Crystal & Space group & Case & Theory & Remark & Result \\
\hline
F/SiO$_{2}$(0001) (α-quartz, F coverage 9.7 nm⁻²) & - & etch step (*O)2SiF2 + FNO(g) → (*O)SiF3 + *ONO (FNO breaking the Si-O back bond), 1.44 nm² surface cell & HSE06-D3(BJ)//r2SCAN+rVV10 & r2SCAN+rVV10 missed its lab check on barriers; a lower path may exist & ΔE‡ relative to the adsorbed reactants 0.85 eV; energy of the transition state with respect to the infinitely separated reactants 0.73 eV; back-reaction barrier 0.33 eV; overall E$_{a}$ (max. rise from any state to a later state) 0.85 eV \\
TiN (100), bare & - & reaction SiMe3(NMe2) → C5H14NSi* + H* (by C-H scission, on the surface's metal atoms; SiMe3(NMe2) = (dimethylamino)trimethylsilane), 1.16 nm² supercell & r2SCAN+rVV10 & - & d$_{TS}$(C–H) of the bond cleaved in the reaction 1.67 Å; lower bound on the imaginary frequency of the transition state 1008 cm^-1; ZPE(TS) − ZPE(separated reactants) -0.11 eV \\
hydrogenated amorphous silicon carbonitride (SiCN:H) with 39% H (modelled as Si36N22C28H54) & - & reaction Si-N + HCl → Si-Cl + H-N of one molecule with one Si-N bond, at one 1.79 Å bond picked for a low product and as typical, with the attacked Si bonded to 4 N, and the leaving N to 3 Si at angles of 112° and 127° to the bond & PBE0-D3(BJ) on r2SCAN+rVV10 geometries & the glass is a bond-switching model & computed Γ-point band gap of the cell before the molecule is introduced 5.46 eV; computed cell bandgap at the Γ point with the molecule adjacent, prior to reaction 5.48 eV; computed product-state energy gap of the cell at the Gamma point 5.47 eV \\
the gas-phase insertion AlH(CH3)2 + SiH2 → Al(SiH3)(CH3)2 & - & - & PBE0-D3(BJ)//ωB97X-D3(BJ) & - & reaction enthalpy ΔH$_{r}$ (298 K) -250.7 kJ/mol \\
clean RuAl(110) slab & - & surface Al atom (bonded to 6 Ru and 3 Al, and to 2 C and Cr of the adsorbate; 0.1 Å below the adsorbate-free surface's top heavy atom) beside reacted Cr(CO)6 (split into C5CrO5 (on Al and Ru) and CO (on Al and Ru)), surface concentration Γ = 1.00 nm⁻² & r2SCAN+rVV10 & other products may be lower & Al–Cr bond length to the adsorbate 2.66 Å \\
a free-standing (-111) film of 5 cation layers cut from monoclinic (P21/c) Hf0.5Zr0.5O2 & - & Hf and Zr in alternate planes, with 2 × (O replaced by 2 F) on each face per 44 Å² cell & r2SCAN+rVV10 & the same calculation in HSE06 missed its lab check; the k-mesh can miss a band edge & ionization energy from the bulk VBM at the surface with the higher vacuum level 9.14 eV; ionization energy from the bulk VBM at the surface with the lower vacuum level 8.27 eV \\
SF6 adsorbed on bare amorphous InGaZnO4 & - & coverage 0.86 per nm², intact & rev-vdW-DF2//r2SCAN+rVV10 & not checked against measurements; one small patch, and a learned potential made the glass & binding energy to the surface (negative if bound) -0.28 eV \\
4H-SiC & - & V$_{\mathrm{C}}$–V$_{\mathrm{C}}$ pair, 4H polytype, charge +1, spin 1/2, on the hexagonal site of C and the quasi-cubic site of C, about Cs symmetry, nucleus: Si with 4 C at 1.88 to 1.90 Å, 3.05 Å from the atom with the most spin, mean of 2 alike & PBEsol on HSE06 geometries & the isotropic part lacks core polarization & isotropic HFCC of ²⁹Si -19.8 MHz; b(²⁹Si) (A∥ = a + 2b) -2.36 MHz \\
amorphous Ga$_{2}$O$_{3}$ & - & O atom (bonded to 3 Ga; to 4 Ga without the defect; 3.57 Å from the defect) at interstitial H (charge +1; as a hydroxyl; nearest metals Ga at 2.4 Å, Ga at 2.5 Å, Ga at 2.7 Å, Ga at 3.1 Å and Ga at 3.3 Å) & r2SCAN & not checked against measurements; a learned potential made the glass; includes a lasting rearrangement of the glass; without the cell's charged background, about 0.2 eV higher per unit of positive charge; with the core hole its sign may differ & initial-state chemical shift of the O 1s binding energy from its mean in the defect-free film 0.47 eV; initial-state O 1s core-level binding energy shift relative to the same atom in the defect-free structure 0.28 eV \\
F⁻-induced Si–C bond scission in Si(OSiH$_{3}$)$_{3}$–CH$_{3}$ (low-k SiCOH cluster model) in aqueous solution & - & 3 additional explicit water molecules, 1 M etchant, associative mechanism & PBE0-D3(BJ)/SMD//B3LYP-D4 & this method missed its lab check; B3LYP-D4 and ωB97M-V disagree, so the saddle may be misplaced & ΔG‡(25 °C, largest rise from reactants or any earlier minimum) 195.0 kJ/mol; per-bond log10 TST rate (rate in s⁻¹) for 1 M etchant at T = 25 °C -21.4 \\
ZrO$_{2}$ with the monoclinic P21/c structure, N incorporated on 3.12% of anion sites, O-site vacancies (1.56%) providing charge compensation & - & Zr$_{32}$O$_{61}$N$_{2}$ supercell in its lowest-energy orientation, clamped to the 0% biaxially strained (111) plane of the polar phase & HSE06 on r2SCAN+rVV10 geometries & not checked against measurements; the monoclinic phase is strongly distorted & computed band gap (counting any defect levels) 4.66 eV \\
SiCl$_{4}$/β-Si$_{3}$N$_{4}$(10-10) adsorption system with site densities of 4.5 per nm² for NH$_{2}$ and 4.5 per nm² for NH & - & coverage 0.76 × 10¹⁴ cm⁻², molecular state & ωB97M-V//r2SCAN+rVV10 & not checked against measurements & binding energy to the surface (negative if bound) -0.94 eV \\
gadolinium substituted on the hafnium site at the 180° domain wall on (010) in ferroelectric Pca2_1 Hf$_{0.5}$Zr$_{0.5}$O$_{2}$ & - & tetragonal displacement pattern kept, in-register polar layers, alternating cation planes normal to c, defect charge state -1, fractional position (0, 0, 0) in the nonpolar parent structure, one defect for every 53 Å² of wall & LDA on r2SCAN+rVV10 geometries & not checked against measurements; uncorrected for its images' field, which can attract the wall & unsigned energy difference of the defect between the two domains 0.000 eV \\
gaseous SiBrI3 & - & name: bromotriiodosilane & r2SCAN-D4//ωB97X-D3(BJ) & not checked against measurements & first adiabatic ionization energy (cation relaxes to a rearranged structure) 9.04 eV; vertical electron affinity 0.87 eV; EA (adiabatic) 1.89 eV; VDE (anion) 2.78 eV \\
bare Co(0001) surface & - & reaction C4H9S* → C4H8 + SH* at a full inhibitor layer of butanethiol (bound by BuSH → C4H9S* + ½ H2; 6.1 per nm²), 1.47 nm² supercell & transition-state theory on optB88-vdW//r2SCAN+rVV10 & r2SCAN+rVV10 missed its lab check on layers' densities and losses; a higher saddle may lie on the way; with estimated vibrations & forward Arrhenius activation energy at 250 °C 2.00 eV; decadic logarithm of the rate constant for the forward step in s⁻¹ at 250 °C -6.1; log10(k$_{rev}$/s⁻¹) at 250 °C 2.0 \\
reaction of adsorbed N(CH$_{3}$)$_{2}$ with adsorbed NH$_{3}$ to form adsorbed HN(CH$_{3}$)$_{2}$ and NH$_{2}$ on Mo(321) & - & - & optB88-vdW//rev-vdW-DF2 & the same calculation in rev-vdW-DF2 missed its lab check & activation energy relative to the separately adsorbed reactants 0.92 eV \\
gaseous ScH2(OH)⁺ & - & doublet, rearranged, cation of: dihydrido(hydroxo)scandium & ωB97X-D3(BJ) & - & stockholder (Hirshfeld) charge on Sc 1.03 e; Hirshfeld atomic spin population of scandium 0.93 \\
β-Ga$_{2}$O$_{3}$:Ta (C2/m) with [Ta] = 3.2×10²¹ cm⁻³ (8.33% of the Ga sites) & - & neutral dopants periodically arranged on sites with 6-fold oxygen coordination, undoped lattice constants from r2SCAN, SOC omitted & LAK on r2SCAN geometries & not checked against measurements; dopant states pin the Fermi level, so the carrier count is an estimate & E$_{F}$ relative to the CB edge (undoped host, rigid bands, equal number of added electrons) 1.491 eV; rigid-band DOS at E$_{F}$ of the host at the same n-type carrier concentration 2.7e+21 per eV per cm³ \\
T-phase (P42/nmc) HfO$_{2}$ (100) film with 8 layers of metal ions and vacuum on both sides & - & 2 adsorbed H$_{2}$O per face per 37 Å² surface unit cell, indices based on a 3.6 × 3.6 × 5.2 Å unit cell & r2SCAN+rVV10 & not checked against measurements & vertical distance from cation layer 1 to cation layer 2, counted from the surface and averaged over the upper and lower faces 1.481 Å; vertical distance from cation layer 2 to cation layer 3, counted from the surface and averaged over the upper and lower faces 1.995 Å; vertical distance from cation layer 3 to cation layer 4, counted from the surface and averaged over the upper and lower faces 1.670 Å; vertical distance from cation layer 4 to cation layer 5, counted from the surface and averaged over the upper and lower faces 1.885 Å \\
an extra Ca atom in amorphous Si4O5N2 & - & charge 0, mean over cells' lowest sites & r2SCAN & a learned potential made the glass & Bader partial charge of calcium 1.65 e; total magnetic moment 0 μB \\
stack of MoS2, WS2 and WS2 (bottom to top) in AbA BcB CaC stacking & - & stacking sequence read from the bottom up, capital letters denote anions, lattice-matched by strain & r2SCAN+rVV10 & not checked against measurements & E$_{v}$(Γ) vs. top-surface vacuum level -5.465 eV; fraction of the VBM state localized on layer 1 from the bottom 11 %; fraction of the VBM state localized on layer 2 from the bottom 58 %; fraction of the VBM state localized on layer 3 from the bottom 31 %; vacuum-aligned CBM at K (top-side vacuum reference) -4.467 eV; CBM weight on layer 1 from the bottom 100 % \\
gas-phase DEA reaction SF$_{3}$ + e⁻ → SF$_{2}$⁻ + F & - & - & ωB97M-V//ωB97X-D3(BJ) & not checked against measurements & thermochemical threshold at 0 K 1.02 eV \\
GaN & P6$_{3}$mc, hexagonal & ordered alloy with aluminum at a site fraction x = 1/6 on the gallium sublattice, wurtzite, charge-neutral Ga$_{5}$AlN$_{6}$ supercell, space group P31m, (10-10)[-12-10] shear, other stress components relaxed & r2SCAN & - & true shear stress at a shear strain of 21% 19.3 GPa; true shear stress at a shear strain of 24.5% 20.6 GPa; true shear stress at a shear strain of 28% 20.9 GPa; true shear stress at a shear strain of 31.5% 20.0 GPa \\
bare W(110) surface & - & reaction MoO2Cl2 → MoOCl2* + O* at a full inhibitor layer of butylphosphonic acid (bound by BuPO3H2 → PC4H10O3* + ½ H2; 5.4 per nm²), 10 Pa gas pressure, 1.48 nm² cell & transition-state theory on optB88-vdW//r2SCAN+rVV10 & not checked against measurements; a higher saddle may lie on the way; from a constrained structure, not a true saddle; other bonds change too; the adsorbed precursor is ionized, so this holds only at about one per cell; the inhibitors move aside, over an unknown barrier; the top may be a constrained point on the way into the layer; with estimated vibrations & activation energy of the reaction from the adsorbed state, from the local Arrhenius slope at 400 °C 2.15 eV; log10 of the rate constant from the adsorbed state in s⁻¹ at 400 °C -4.1; log10 of forward reaction events per site per second at 400 °C, disregarding the reverse reaction -9.0 \\
gaseous MoCl3Br & - & name: bromotrichloromolybdenum & ωB97M-V without VV10//ωB97X-D3(BJ) & - & μ$_{tot}$ 0.07 D \\
gas-phase dissociative ionization e⁻ + ZrCpCl → ZrCl + Cp⁺ + 2 e⁻ & - & - & ωB97M-V//ωB97X-D3(BJ) & not checked against measurements; a ground state's spin is unsure & thermochemical threshold at 0 K 13.30 eV \\
gaseous In(O2CH)⁻ & - & doublet, anion of: (formato)indium & ωB97X-D3(BJ) & - & center-to-ligand d$_{min}$(In–O) 2.536 Å; maximum centre-to-ligand In–O distance 2.544 Å; O–In–O interatomic angle 52 ° \\
O vacancy near the amorphous Al$_{2}$O$_{3}$/amorphous InGaZnO$_{4}$ interface & - & site in the amorphous InGaZnO$_{4}$ film, 5.1 Å off interface 2, bonds to 2 indium and 2 zinc & TASK & one site in one model; one charge is only metastable; the glass itself may hold the carrier; includes a wider rearrangement of the stack; not converged with the cell's size; a lower structure may be missing; the same calculation in HSE06 missed its lab check & thermodynamic transition level ε(+2/+1) relative to the valence band maximum of amorphous InGaZnO$_{4}$ 2.63 eV \\
Na on Sn's site in free-standing monolayer 1T-SnS2 & - & - & HSE06 & the same atoms are lower as another defect; a lower bound, as the guest's own compounds aren't counted; not checked against measurements & E$_{form}$ of the neutral defect, Sn-rich, Na reference: bcc bulk 2.04 eV; E$_{form}$ of the neutral defect, S-rich, Na reference: bcc bulk 0.68 eV \\
SiHCl$_{3}$ + Al(C$_{2}$H$_{5}$)$_{3}$ → SiCl$_{3}$CH$_{2}$CH$_{3}$ + AlH(C$_{2}$H$_{5}$)$_{2}$ (gas-phase ligand exchange) & - & - & ωB97M-V//ωB97X-D3(BJ) & not checked against measurements & activation enthalpy ΔH‡ at 298 K for the singlet pathway from isolated reactants 70.3 kJ/mol \\
CH2CHCCH2O adsorbed on Ru(10-11) & - & - & optB88-vdW//rev-vdW-DF2 & the same calculation in rev-vdW-DF2 missed its lab check & E$_{f}$ [CH$_{4}$(g)/H$_{2}$O(g)/H$_{2}$(g) reference] 2.36 eV \\
SiH$_{2}$* -> SiH* + H* on δ-Ni$_{2}$Si(100) with Ni termination, in the b < a < c setting & - & - & RPBE//rev-vdW-DF2 & the surface itself rearranges & activation energy (E$_{a}$) relative to the adsorbed reactant state 0.30 eV \\